Computed values

We ran r2SCAN+rVV10 on antipolar orthorhombic (Pbca) ZrO2 with Er on 6.25% of the cation sites and compensating vacancies on 1.56% of the O sites (clamped to the polar phase's (111) plane at +2% biaxial strain, in its own lowest orientation, one quasi-random Zr30Er2O63 cell) and found that its Bader charge of Er (average) is 2.21 e, its Bader charge of Zr (average) is 2.69 e and its Bader charge of O (average) is -1.35 e.